DFT results

Calculations on orthorhombic Cs1 F6 Ni1 Tl1 (Imma) with r2SCAN+U (remark: has imaginary modes) yield a softest phonon mode frequency (negative if unstable) of -29 cm⁻¹, a maximum phonon wavenumber of 560 cm⁻¹ and a frequency of the highest longitudinal optical (LO) mode at the Γ point of 554 cm⁻¹.

Calculations on tetragonal Al2 Ca1 Cl8 (I41/acd) with r2SCAN+rVV10 (remark: has imaginary modes) yield a softest phonon mode frequency (negative if unstable) of -13 cm⁻¹ and a maximum phonon wavenumber of 556 cm⁻¹.